Simulation summary

## Hf0.5Zr0.5O2:Be (3.12 cat%) in the monoclinic P21/c phase with compensating V_O on 1.56% of sites, zero external stress, random alloy modelled by one Zr16Hf15BeO63 SQS
DFT-PBEsol results
remark: not checked against measurements
average high-frequency dielectric constant ε∞: 5.05

## orthorhombic Pca2_1 Hf0.5Zr0.5O2 with Gd and Ce on 12.5% and 6.25% of the cation sites and compensating V_O on 3.12% of the O sites, zero external stress, random alloy modelled by one Hf13Zr13Gd4Ce2O62 SQS
hybrid DFT (HSE06) results
remark: not checked against measurements; the polar phase is strongly distorted; a more distorted form of the stress-free polar phase is lower
average high-frequency dielectric constant ε∞: 4.51

## charge-compensated Ta-doped polar orthorhombic HfO2 (Pca2_1) with Ta on 12.5% and vacancies on 3.12% of the cation sites, zero external stress, random alloy modelled by one Hf27Ta4O64 SQS
DFT-PBEsol results
remark: not checked against measurements
average high-frequency dielectric constant ε∞: 5.26

## Ca-doped tetragonal (P42/nmc) ZrO2 with Ca on 6.25% of cation sites and compensating vacancies on 3.12% of O sites, in-plane cell vectors of the polar phase's (111) plane scaled by +2% biaxial strain, own orientation of lowest energy, one special quasi-random Zr30Ca2O62 cell
DFT (r2SCAN) results
remark: not checked against measurements; the tetragonal cell is distorted, and is tetragonal only on average
average high-frequency dielectric constant ε∞: 4.90

## Zn-doped tetragonal (P42/nmc) ZrO2 with Zn on 3.12% of cation sites and compensating vacancies on 1.56% of O sites, in-plane cell vectors of the polar phase's (001) plane scaled by -2% biaxial strain, own orientation of lowest energy, one special quasi-random Zr31ZnO63 cell
DFT (r2SCAN) results
remark: not checked against measurements
average high-frequency dielectric constant ε∞: 5.02

## Ge-substituted Hf0.5Zr0.5O2 (monoclinic, P21/c) with a Ge cation fraction of 6.25%, zero external stress, random alloy modelled by one Hf15Zr15Ge2O64 SQS
DFT (LDA) results
remark: not checked against measurements
average high-frequency dielectric constant ε∞: 5.11

## ZrO2:Ca (9.38 cat%) in the monoclinic P21/c phase with compensating V_O on 4.69% of sites, zero external stress, random alloy modelled by one Zr29Ca3O61 SQS
DFT (r2SCAN) results
remark: not checked against measurements
average high-frequency dielectric constant ε∞: 4.63

## tetragonal (P42/nmc) HfO2 with Y on 18.8% of the cation sites and compensating vacancies on 4.69% of the O sites, stress-free, one quasi-random Hf26Y6O61 cell
hybrid DFT (HSE06) results
remark: not checked against measurements; the tetragonal cell is distorted, and is tetragonal only on average; nearer to cubic than to tetragonal
average high-frequency dielectric constant ε∞: 4.28

## tetragonal HfO2 (P42/nmc) whose cation sites are 12.5% Al and 6.25% Ge and whose O sites are 3.12% vacant for charge compensation, zero external stress, random alloy modelled by one Hf26Al4Ge2O62 SQS
r2SCAN+rVV10 results
remark: not checked against measurements; the tetragonal cell is distorted, and is tetragonal only on average
average high-frequency dielectric constant ε∞: 4.47

## tetragonal (P42/nmc) ZrO2 with Ce on 6.25% of the cation sites, clamped to the polar phase's (111) plane at -3% biaxial strain, in its own lowest orientation, one quasi-random Zr30Ce2O64 cell
DFT (r2SCAN) results
remark: not checked against measurements; the tetragonal cell is distorted, and is tetragonal only on average
average high-frequency dielectric constant ε∞: 4.99

## Sn-alloyed polar Pca2₁ HfO2 with Sn on 25% of cation sites, zero external stress, random alloy modelled by one Hf24Sn8O64 SQS
r2SCAN+rVV10 results
remark: not checked against measurements
average high-frequency dielectric constant ε∞: 4.68

## monoclinic HfO2, space group P21/c, with Gd on 12.5% and Nb on 12.5% of cation sites, zero external stress, random alloy modelled by one Hf24Gd4Nb4O64 SQS
DFT (LDA) results
remark: not checked against measurements
average high-frequency dielectric constant ε∞: 5.22

## Si-substituted Hf0.5Zr0.5O2 (monoclinic, P21/c) with a Si cation fraction of 6.25%, zero external stress, random alloy modelled by one Hf15Zr15Si2O64 SQS
DFT-PBEsol results
remark: not checked against measurements
average high-frequency dielectric constant ε∞: 5.02

## orthorhombic Pca2_1 HfO2 with Gd and Sc on 3.12% and 3.12% of the cation sites and compensating V_O on 1.56% of the O sites, zero external stress, random alloy modelled by one Hf30GdScO63 SQS
hybrid DFT (HSE06) results
remark: not checked against measurements
average high-frequency dielectric constant ε∞: 4.37

## Sr-doped tetragonal (P42/nmc) ZrO2 with Sr on 6.25% of cation sites and compensating vacancies on 3.12% of O sites, in-plane cell vectors of the polar phase's (001) plane scaled by 0% biaxial strain, own orientation of lowest energy, one special quasi-random Zr30Sr2O62 cell
DFT (r2SCAN) results
remark: not checked against measurements; the tetragonal cell is distorted, and is tetragonal only on average
average high-frequency dielectric constant ε∞: 4.89

## monoclinic (P21/c) HfO2 with Ta on 6.25% of the cation sites and N on 3.12% of the anion sites, stress-free, one quasi-random Hf30Ta2O62N2 cell
DFT (r2SCAN) results
remark: not checked against measurements
average high-frequency dielectric constant ε∞: 4.71